Calculated properties

F/NH-terminated β-Si₃N₄(0001) (6.0 F/nm², 6.0 NH/nm²), etch step (*N)SiF3 + COF2(g) → *N(COF) + SiF4(g) (COF2 breaking the last Si-N back bond; once the site has reacted with 2 HF), 1.50 nm² surface cell / r²SCAN+rVV10 / Δμ⊥ per cell (initial surface → TS, outward positive) -0.27 e Å / outward surface dipole change per cell from before to after the step, with any gas-phase product removed -0.11 e Å
H-terminated Si(100)-(2×1) with one H per dimer atom, reaction Si-H* + Si(NMe2)4 → Si-Si(NMe2)3* + HNMe2 (ligand exchange on a hydrogen-ended surface), 1.18 nm² supercell / r²SCAN+rVV10 (remark: the saddle covers only part of the step) / Δμ⊥ per cell (TS minus unreacted surface, positive toward vacuum) 0.52 e Å / Hirshfeld atomic charge q of the H reaction center at the transition state 0.08 e / Hirshfeld atomic charge q of the N reaction center at the transition state -0.09 e
(1̄11) surface of monoclinic HfO₂, hydroxylated with 2.3 terminal and 2.3 bridging OH per nm², reaction OH* + MeOH → OMe* + H2O (surface group's replacement), 1.31 nm² supercell / r²SCAN+rVV10 / outward dipole moment change Δμ per cell after the reaction step, relative to the surface before it, excluding any gas-phase product 0.21 e Å
Ge-terminated Si(001)-2×1, otherwise clean, reaction SnH2* → SnH* + H* (decomposition of an adsorbed fragment; the group's H moves to a surface Ge atom that is two bonds from its site) bridging the two atoms of one dimer (Ge and Ge), 2.36 nm² supercell / r²SCAN+rVV10 / Δμ⊥ per cell (TS minus unreacted surface, positive toward vacuum) -0.04 e Å / Hirshfeld atomic charge q of the Ge reaction center at the transition state 0.10 e / Hirshfeld atomic charge q of the Sn reaction center at the transition state 0.27 e / Hirshfeld atomic charge q of the H reaction center at the transition state -0.09 e / Δμ⊥ of the cell (outward), products adsorbed relative to the surface before the step -0.09 e Å
α-cristobalite SiO₂(101) surface with 4.9 single silanol groups/nm², reaction O-SiH(NMe2)2* + tBuOH → O-SiH(NMe2)(OtBu)* + HNMe2 (co-reactant's ligand exchange; following O-H* + SiH(NMe2)3 → O-SiH(NMe2)2* + HNMe2; the grafted Si is bonded to one O of the surface), 1.63 nm² supercell / r²SCAN+rVV10 / outward dipole moment change Δμ per cell after the reaction step, relative to the surface before it, excluding any gas-phase product -0.03 e Å
AlAs(110) (clean surface), reaction NH3(g) → NH2* + H* (dissociative adsorption; NH2 goes to the Al atom and H to the As atom) at two bonded surface atoms (bare Al and bare As), 1.36 nm² supercell / r²SCAN+rVV10 / Δμ⊥ per cell (TS minus unreacted surface, positive toward vacuum) 0.16 e Å / Δμ⊥ of the cell (outward), products adsorbed relative to the surface before the step 0.10 e Å
bare In₀.₅Ga₀.₅As(110) slab, etch step COF2(g) → COF (on 1 As) + F (on 1 In) (COF2 breaking its C-F bond), 1.46 nm² surface cell / r²SCAN+rVV10 (remark: the alloy is an ordered stand-in; the saddle covers only a later part of the step) / Δμ⊥ per cell (initial surface → TS, outward positive) -0.18 e Å
GaN(101̄0) with each topmost Ga capped by one NH₂ and each topmost N by one H, etch step *Ga + *NH2 + HF(g) + HF(g) → *Ga-F + HF(g) + NH3(g) (HF turning NH2 into NH3, with a second HF as the proton's relay), 0.99 nm² surface cell / r²SCAN+rVV10 / outward surface dipole change per cell from before to after the step, with any gas-phase product removed -0.16 e Å